Computed values

manganese(III) oxide (Mn₂O₃) (R3̄, #148), -3% equibiaxial strain in (0001)
functional: GGA-PBEsol
magnetic moment per atom: 1.30 μB/atom

InYAl2N4 (P3m1), +1.5% biaxial strain in the (0001) plane
functional: PET-OMat-S (machine-learned potential)
volume: 14.0 Å³ per atom

PbGe₂Cl₆ (C2/m, #12)
functional: SevenNet-l3i5 (machine-learned potential)
remark: doubtful: it relaxed to a cell whose proportions differ from the given one's by over 8%
minimum optical phonon frequency ω_min at the Γ point (imaginary modes negative): -39.07 cm⁻¹

TlSrO₃ (Pm3̄m, #221)
functional: GGA-PBEsol
bulk modulus B: 113 GPa

Ca2Ir4CdSi3 (P-4m2)
functional: r²SCAN
density ρ: 9.869 g/cm³
average nearest-neighbor distance ⟨d_NN⟩: 2.561 Å
a: 4.149 Å
lattice constant c: 10.22 Å
⟨d⟩ from the Cd site to its 4 NNs: 2.584 Å

NiRuAuSi₃ (Pm, #6)
functional: MACE-MPA-0 (machine-learned potential)
minimum optical phonon frequency ω_min at the Γ point (imaginary modes negative): 45.54 cm⁻¹

ordered BeAg₂Si₀.₅Ge₀.₅Te₄ (Amm2, #38)
functional: PET-MAD-S 1.6 (machine-learned potential)
volume: 28.6 Å³ per atom

Ni4Au3 (I4/mmm)
functional: GGA-PBEsol
formation enthalpy: 0.09 eV/atom

FeAl (Pm-3m), +0.8% biaxial strain in the (111) plane
functional: HSE
magnetic moment per atom: 1.16 μB/atom

Ga₄Ir₂Sc (R3̄m, #166)
functional: optPBE-vdW
volume: 16.7 Å³ per atom

Ni₂Rh₄Ti₂B (I4/mmm, #139), ε_[110] = -1%, uniaxial
functional: GGA-PBEsol
volume: 12.4 Å³ per atom

C24H15F6O8SbS8 (P-1)
functional: r²SCAN+rVV10
calculated E_gap: 0.19 eV

VTiO₄ (Pmc2₁, #26), -0.75% equibiaxial strain in (001)
functional: SevenNet-0 (machine-learned potential)
ΔE vs. the undeformed cell: 0.600 meV/atom
mean in-plane stress σ_∥ (positive = tensile): -0.733 GPa

CoRu2PdGe4 (Pm)
functional: PET-OMat-S (machine-learned potential)
minimum optical phonon frequency ω_min at the Γ point (imaginary modes negative): 91.99 cm⁻¹

SnRh₂Ba (P6₃/mmc, #194), -1% equibiaxial strain in (101̄0)
functional: GGA-PBEsol
volume: 24.2 Å³ per atom

ReCrV₈ (C2/m, #12)
functional: vdW-DF-cx
DOS near E_F (about ±0.2 eV): 1.274 states/eV per atom

Au₃LuAs₂ (C2/m, #12), P = 5 GPa
functional: GGA-PBEsol
volume: 18.6 Å³ per atom

MnOBr (Pmmn)
functional: HSE
magnetic moment per atom: 1.33 μB/atom

Cr2ZnC (R-3m)
functional: SevenNet-0 (machine-learned potential)
formation enthalpy: -0.10 eV/atom

NiBaO₂ (Cmcm, #63), +2.4% equibiaxial strain in (100)
functional: GGA-PBEsol
mean in-plane stress σ_∥ (positive = tensile): 4.081 GPa

Hg₂SnPb₂Se₅ (R3m, #160)
functional: GGA-PBEsol
formation enthalpy: -0.35 eV/atom

ordered Sc₄BNSe₁.₅S₀.₅ (C2/m, #12)
functional: PET-OMAD-S (machine-learned potential)
remark: without LO-TO splitting
ω_max(Γ): 551 cm⁻¹

PbAlFe₁₄ (Cmmm, #65)
functional: GAM
magnetic moment per atom: 2.26 μB/atom

MnPb₄Se₂Te₃ (I4mm, #107), +1.2% equibiaxial strain in (001)
functional: r²SCAN+rVV10
remark: not the ground state
largest atomic spin magnetic moment: 4.588 μ_B
ΔE vs. the undeformed cell: 3.294 meV/atom
mean in-plane stress σ_∥ (positive = tensile): 1.403 GPa